Sr3P2O8 (0001) grown on TiO2 (101) [P4_2/mnm]
functional: r2SCAN+rVV10
work of interfacial separation: 0.569 J m⁻²
shortest distance across the interface: 2.67 Å
dipole-induced potential shift at the interface: -0.457 eV

TaRu (110) grown on ZrSi (111)
functional: r2SCAN+rVV10
work of interfacial separation: 3.92 J m⁻²
shortest distance across the interface: 2.55 Å
work function difference (TaRu minus ZrSi): 0.456 eV

Ir3Si4 (100) grown on Mg (0001)
functional: r2SCAN+rVV10
work of interfacial separation: 2.17 J m⁻²
shortest distance across the interface: 2.61 Å
work function difference (Ir3Si4 minus Mg): 0.832 eV

Ta2C (0001) grown on BaO2 (001)
functional: r2SCAN+rVV10
remark: this method failed a lab check: work of separation
work of interfacial separation: 5.72 J m⁻²

Mg2V2O7 (001) grown on CuGaS2 (110)
functional: r2SCAN+rVV10
work of interfacial separation: 0.478 J m⁻²
shortest distance across the interface: 1.95 Å
dipole-induced potential shift at the interface: -0.609 eV

P6/mmm HfB2(10-11) on Fm-3m Au(100), fit 2
functional: r2SCAN+rVV10
work of interfacial separation: 3.09 J m⁻²
shortest distance across the interface: 2.15 Å
work function difference (HfB2 minus Au): -0.780 eV

HoAs (100) grown on cubic TaN (100)
functional: r2SCAN+rVV10
work of interfacial separation: 1.36 J m⁻²
shortest distance across the interface: 2.36 Å
work function difference (HoAs minus TaN): 0.938 eV

BeO (10-10) grown on RuTe2 (111), fit 2
functional: r2SCAN+rVV10
work of interfacial separation: 0.440 J m⁻²
shortest distance across the interface: 2.60 Å
dipole-induced potential shift at the interface: -0.0359 eV

Pm-3m Sr3SnO(110) on Fm-3m CsF(110)
functional: r2SCAN+rVV10
remark: this method failed a lab check: work of separation
work of interfacial separation: 0.713 J m⁻²

BaSiN2 (010) grown on CaMg2Bi2 (10-11)
functional: r2SCAN+rVV10
work of interfacial separation: 0.780 J m⁻²
shortest distance across the interface: 2.09 Å
dipole-induced potential shift at the interface: -3.06 eV

P-421c Pd4S(001) on Pm-3m Ni3Si(100)
functional: r2SCAN+rVV10
work of interfacial separation: 4.06 J m⁻²
shortest distance across the interface: 2.45 Å
work function difference (Pd4S minus Ni3Si): -0.400 eV

rhombohedral InSe (0001) grown on Si (110), fit 3
functional: r2SCAN+rVV10
work of interfacial separation: 0.697 J m⁻²
shortest distance across the interface: 2.30 Å
dipole-induced potential shift at the interface: 0.538 eV

LiI (100) grown on BaSnO3 (100)
functional: r2SCAN+rVV10
work of interfacial separation: 1.12 J m⁻²
shortest distance across the interface: 2.19 Å
dipole-induced potential shift at the interface: 1.21 eV

Yb (100) grown on SrHCl (001)
functional: r2SCAN+rVV10
remark: this method failed a lab check: work of separation
work of interfacial separation: 0.400 J m⁻²

P63/mmc NiAs(10-10) on C2/c LiTa3O8(110)
functional: r2SCAN+rVV10
remark: this method failed a lab check: work of separation
work of interfacial separation: 0.474 J m⁻²

LaZn (110) grown on NbC (100)
functional: r2SCAN+rVV10
work of interfacial separation: 2.22 J m⁻²
shortest distance across the interface: 2.08 Å
work function difference (LaZn minus NbC): -0.649 eV